Task: estimate the r²SCAN+rVV10 result for PRbS2Se (Immm, orthorhombic).
Answer: distance between the nearest phosphorus and sulfur atoms 1.98 Å, distance between the nearest phosphorus and selenium atoms 2.31 Å and distance between the nearest rubidium and sulfur atoms 3.50 Å

Task: estimate the r²SCAN+rVV10 result for Cs3Te4Tl (Immm, orthorhombic).
Answer: shortest Te–Te distance 2.79 Å, distance between the nearest thallium and tellurium atoms 3.26 Å and distance between the nearest cesium and tellurium atoms 3.86 Å

Q: What does r2SCAN give for Y6NiAl2 (P-62m)?
A: The distance between the nearest yttrium and nickel atoms is 2.80 Å and the distance between the nearest yttrium and aluminum atoms is 3.21 Å.

Task: estimate the r2SCAN result for GaMgRu2Sc4 (R-3m, rhombohedral).
Answer: distance between the nearest scandium and gallium atoms 2.83 Å, distance between the nearest scandium and ruthenium atoms 2.84 Å and distance between the nearest scandium and magnesium atoms 2.87 Å

Q: What does r²SCAN+rVV10 give for IPbSeTl (R3m, rhombohedral)?
A: The distance between the nearest lead and selenium atoms is 2.97 Å, the distance between the nearest thallium and selenium atoms is 3.22 Å and the distance between the nearest lead and iodine atoms is 3.40 Å.

Task: estimate the r2SCAN result for CsCl-type CuY.
Answer: distance between the nearest yttrium and copper atoms 3.00 Å

Task: estimate the r2SCAN result for O8Rh3Sc2 (C2/m, monoclinic).
Answer: distance between the nearest rhodium and oxygen atoms 1.99 Å and distance between the nearest scandium and oxygen atoms 2.03 Å

Task: estimate the r²SCAN+rVV10 result for Br2OTl4 (P21/m, monoclinic).
Answer: distance between the nearest thallium and oxygen atoms 2.27 Å and distance between the nearest thallium and bromine atoms 3.25 Å